Computed values

Task: estimate the r²SCAN result for the (21-30) surface of hexagonal Sc2Mn3Cu9As7 (space group P-6, No. 174).
Answer: surface energy γ 0.92 J/m2

Q: What does r2SCAN+rVV10 give for the (011) surface of Ca2HgAs2 (space group Cmc21)?
A: The surface energy γ is 0.87 J/m2.

Task: estimate the r²SCAN result for the (001) surface of tetragonal MnGaGe (space group P4/nmm, No. 129).
Answer: surface energy γ 1.09 J/m2

Task: estimate the r²SCAN result for the (201) surface of monoclinic Ta2Cr2C3 (space group C2/m, No. 12).
Answer: surface energy γ 2.01 J/m2

Task: estimate the r²SCAN result for the (10-2) surface of monoclinic Cs3InO3 (space group P2_1/c, No. 14).
Answer: surface energy γ 0.27 J/m2

Task: estimate the r2SCAN+rVV10 result for the (011) surface of orthorhombic Zn(OH)2 (space group P2_12_12_1, No. 19).
Answer: surface energy γ 0.73 J/m2

Task: estimate the r²SCAN result for the (111) surface of tetragonal Mg2RuO4 (space group P4_122, No. 91).
Answer: surface energy γ 1.78 J/m2

Q: What does r²SCAN give for the (111) surface of orthorhombic Ca2HfO4 (space group Pbam, No. 55)?
A: The surface energy γ is 1.20 J/m2.

Q: What does r²SCAN give for the (110) surface of cubic Zr3SnO8 (space group P-43m, No. 215)?
A: The surface energy γ is 1.94 J/m2.

Q: What does r²SCAN give for the (11-20) surface of Mn12Ge5 (space group R32)?
A: The surface energy γ is 1.35 J/m2.

Task: estimate the r²SCAN result for the (010) surface of orthorhombic Y2Ru (space group Pnma, No. 62).
Answer: surface energy γ 1.09 J/m2

Q: What does r²SCAN give for the (110) surface of tetragonal NbAu8 (space group I4/mmm, No. 139)?
A: The surface energy γ is 0.88 J/m2.

Task: estimate the r²SCAN result for the (201) surface of monoclinic Hf2Ti2C3 (space group C2/m, No. 12).
Answer: surface energy γ 2.34 J/m2

Task: estimate the r²SCAN result for the (110) surface of cubic Mg3N2 (space group Pn-3m, No. 224).
Answer: surface energy γ 0.27 J/m2

Task: estimate the r²SCAN result for the (100) surface of CuAu-ordered GaSb0.5As0.5.
Answer: surface energy γ 0.59 J/m2

Task: estimate the r²SCAN result for the (102) surface of tetragonal MnNiAl2 (space group P4/mmm, No. 123).
Answer: surface energy γ 1.66 J/m2